{"compound": "amorphous InGaZnO4 (cooled at 3 K/ps)", "system": "In atom (neighbours O at 2.06, 2.18, 2.20, 2.27 and 2.29 Å; nearest metal Zn at 2.92 Å; 2.08 Å from the defect) at an O vacancy (charge +1; the missing O was bonded to 2 In and 1 Ga; nearest metals In at 2.0 Å, Ga at 2.0 Å, In at 2.1 Å, Ga at 3.3 Å and Zn at 3.5 Å)", "method": "LAK on r2SCAN geometries", "remark": "not checked against measurements; a learned potential made the glass; it may ionize in a larger cell; the isotropic part lacks core polarization; this form is never the stable one in HSE06", "isotropic ¹¹⁵In HFCC [MHz]": 790, "¹¹⁵In A-tensor principal value (smallest by absolute value) [MHz]": 754, "principal ¹¹⁵In hyperfine coupling constant of intermediate magnitude [MHz]": 758, "largest-magnitude eigenvalue of the In-115 hyperfine matrix [MHz]": 858}